First-principles data

Compound & Space group & Case & Functional & Remark & Result \\
\hline
Fr2HgF2Cl2 & I4/mmm & (001) surface, 8.0 Å film & DFT-HSE06 & - & theoretical band-gap energy 4.02 eV \\
BaMg$_2$PNO$_8$ & P3 & - & vdW-DF3-opt2 & doubtful: the cell and its end members may not have kept one structure & ΔE$_{mix}$ vs. P-3 BaMg$_2$P$_2$O$_8$ and P-3 BaMg$_2$N$_2$O$_8$ 15.90 meV atom⁻¹ \\
ordered Sn$_{0.5}$Ge$_{0.5}$In$_2$Te$_4$ & C2/m & two-dimensional crystal, 1-layer-thick film & rVV10 & - & workfunction 5.25 eV \\
TaRhP (010) & Pnma & 7.5 Å thick & TASK & - & workfunction 4.11 eV \\
Ta$_5$Mo$_3$ & Pmm2 & neutral vacancy on the Mo sublattice (next to 4 Mo and 4 Ta), supercell size: 32 atoms & r2SCAN+SOC & - & near-Fermi-level density of states (DOS, window half-width ≈ 0.4 eV) 0.874 states/eV per atom \\
TaIr & Pmma & substitutional Cr on the Ir site (site 1 of 2), on 1 of 12 sublattice sites & HSE03 & - & near-Fermi-level density of states (DOS, window half-width ≈ 0.4 eV) 0.646 states/eV per atom \\
MgTi$_5$N$_6$ & C2/m & substitutional Mo on the Ti site (site 3 of 3), on 1 of 15 sublattice sites & DFT-r2SCAN & - & substitution energy E$_{sub}$ 3.01 eV \\
TeS$_2$ & C2 & - & r2SCAN+D3(BJ) & - & lattice parameter a 7.916 angstrom; b lattice parameter 4.185 angstrom; unit-cell parameter c 4.904 angstrom \\
BaPt3Ni2 & P6/mmm & neutral Pt-on-Ni antisite, 36-atom cell, from the pure elements & DFT-PBEsol & - & E$_f$ -0.05 eV \\
TiMnPd$_6$Zn$_8$ & I4/mmm & - & DFT-r2SCAN & doubtful & formation enthalpy -0.47 eV/atom \\
Ba$_5$Sb$_4$ & P2$_1$/c & substitutional S on the Sb site (7-fold site), on 1 of 16 sublattice sites & DFT-PBEsol & - & substitution energy E$_{sub}$ -1.70 eV \\
Ru$_4$BeSn$_7$ & Imma & far configuration & DFT-HSE06 & - & near-Fermi-level density of states (DOS, window half-width ≈ 0.4 eV) 0.458 states/eV per atom \\
WPt$_3$ (100) & Pmmn & 9.1 Å thick & DFT-HSE06 & - & near-Fermi-level density of states (DOS, window half-width ≈ 0.2 eV) 0.523 states/eV per atom \\
ordered PbSe$_{0.5}$Te$_{0.5}$ & Pm & substitutional As on the Te site (site 3 of 3), on 1 of 6 sublattice sites & r2SCAN+rVV10 & doubtful & substitution energy E$_{sub}$ 1.08 eV \\
BaPt$_3$ & R-3m & - & HSE12s & - & near-Fermi-level density of states (DOS, window half-width ≈ 0.2 eV) 0.437 states/eV per atom \\
SrPtAgGa$_2$ (100) & P4/nmm & 8.8 Å thick & DFT-PBEsol & - & workfunction 3.66 eV \\
RbNaHg2Br6 & R-3 & (11-20) surface, 7.1 Å film & DFT-r2SCAN & doubtful: it includes the strain energy of another functional's geometry & surface energy 0.08 J m-2 \\
Pd$_4$NiIn$_5$ & P4/mmm & - & DFT-HSE06 & - & near-Fermi-level density of states (DOS, window half-width ≈ 0.2 eV) 0.265 states/eV per atom \\
Y$_3$ScIn$_4$ (110) & P4/mmm & 10.3 Å thick & DFT-PBEsol & - & surface energy 1.04 J m-2 \\
WSi (100) & P4/nmm & 11.0 Å thick & DFT-HSE06 & doubtful: it includes the strain energy of another functional's geometry & surface energy 3.41 J m-2 \\
Ru4GeSi3 & P4/mmm & (110) surface, 4.1 Å film & DFT-PBEsol & - & workfunction 4.89 eV \\
Zr$_2$Ni$_7$ (001) & C2/m & 17.9 Å thick & DFT-r2SCAN & - & workfunction 4.86 eV \\
In7P4Sb3 & P1 & neutral P vacancy (site 4 of 4), 28-atom cell, from the pure elements & N12 & doubtful: it includes the strain energy of another functional's geometry & E$_f$ 2.37 eV \\
Y2Se3 & R-3c & - & PET-OMat-S (machine-learned potential) & - & volume 29.1 Å3/atom \\
TiHf$_2$NbO$_8$ & Cmm2 & - & DFT-PBEsol & - & near-Fermi-level density of states (DOS, window half-width ≈ 0.4 eV) 0.407 states/eV per atom; degree of spin polarisation around E$_F$ 46.37 %; largest atomic spin magnetic moment 0.372 μ_B \\
Sr$_2$CuO$_2$Br (11-20) & R-3m & 8.0 Å thick & DFT-HSE06 & - & CBM depth below vacuum 1.39 eV \\
ordered Hf$_{0.4}$Zr$_{0.6}$C & C2/m & - & DFT-PBEsol & - & formation enthalpy -0.96 eV/atom \\
BeAg2SiSe4 & I-4 & - & DFT-r2SCAN & doubtful & hole conductivity effective mass (directional harmonic mean) 0.476 m₀ \\
RuCuAl$_3$ & I4mm & neutral Ru on the Cu site, 25-site supercell, all Δμ = 0 relative to the elemental phases & PET-MAD-S 1.6 (machine-learned potential) & - & E$_f$ -1.79 eV \\
ordered Hf$_{0.8}$Ti$_{0.2}$S$_2$ & P-3m1 & neutral vacancy on the S sublattice (site 2 of 5), supercell size: 45 atoms & DFT (LDA) & - & M$_{tot}$ per cell 1.9 μ_B; largest atomic spin magnetic moment 0.449 μ_B \\
HfPt8 & I4/mmm & - & PET-MAD-S 1.6 (machine-learned potential) & - & formation enthalpy -0.55 eV/atom \\
KAlS$_2$ (001) & C2/c & 5.1 Å thick & DFT-r2SCAN & doubtful: the cells may differ in a second way, such as a distortion that only some of them made, so their differences needn't come from the stated change & CBM depth below vacuum 1.72 eV \\